Simulation summary

| crystal | symmetry | functional | net spin moment [μB/atom] |
|---|---|---|---|
| PbGa8Ti7O28 | P1 | hybrid DFT (HSE06) | 0.0 |
| RbGa4O(OH)3F8 | No. 8 | DFT (r2SCAN) | 0.0 |
| MgPt5Si | No. 123 | DFT (r2SCAN) | 0.0 |
| CsMgAs | No. 129 | r2SCAN+rVV10 | 0.0 |
| SbSi6N7 | No. 159 | hybrid DFT (HSE06) | 0.0 |
| AlIrO4 | No. 65 | hybrid DFT (HSE06) | 0.0 |
| GeS2 | No. 137 | DFT (r2SCAN) | 0.0 |
| Mg12Zn3GeSe16 | I-43m | HSEsol | 0.0 |
| SrBON | No. 14 | DFT (r2SCAN) | 0.0 |
| Ba2SrSiO5 | No. 140 | hybrid DFT (HSE06) | 0.0 |
| manganotapiolite (MnTa2O6) | - | PBE0 | 0.0 |
| MgNi2As2 | No. 139 | DFT (r2SCAN) | 0.0 |